compound  space group  case  method  remark  result  expt.
stannite SnMnCu2Se4  I-42m  -  PBE  -  ρ 5.279 g/cc; nearest-neighbor distance averaged over all atoms 2.474 angstrom; unit cell dimension a 5.805 angstrom; unit-cell edge length c 11.51 angstrom; Se–neighbour distance averaged over the 4 closest atoms 2.509 angstrom  density = 5.43 g/cm³ (tetragonal, X-ray density), a = 5.744 Å (tetragonal)
Zn2Hg2Se2TeS  P3m1  superlattice period 2 + 2  PBEsol  -  V/N 25.9 Å³ per atom  -
SiGeC6  P-4m2  superlattice period 1 + 1  GW (G₀W₀@PBE)  -  calculated Eg 2.10 eV  -
AlGaScBP4  P1  superlattice period 2 + 2  RPBE  -  E_form -0.40 eV per atom  -
MoS2  -  two-dimensional (2D) nanosheet, two monolayers stacked with a 180° twist, sulfur over hollow sites  MS2  -  ionization potential 5.61 eV  -
CoMnAs4  P2/m  -  LDA (VWN)  -  net magnetic moment μ 0.12 μB per atom  -
NiCoAsP  P3m1  superlattice period 3 + 3  SevenNet-0 (machine-learned potential)  -  V/N 13.1 Å³ per atom  -
In2GaSe4  -  sheet, two layers, turned 180°, Se over Se  r²SCAN+D3(BJ)  -  density of states within about 0.2 eV of the Fermi energy 0.432 states/eV per atom  -
Ru4Zn2SnGe  P4/mmm  1 + 1 superlattice  optB88-vdW  -  V/N 14.9 Å³ per atom  -
Al2ScYN4  Cm  -  SCAN  doubtful: it includes the strain energy of another functional's geometry  E_form -1.59 eV per atom  -
VTe2  -  two-dimensional (2D) nanosheet  HSE06  -  net magnetic moment μ 0.33 μB per atom  -
TiHfSiGe  Pm  -  r²SCAN+rVV10  -  density of states within about 0.4 eV of the Fermi energy 0.329 states/eV per atom  -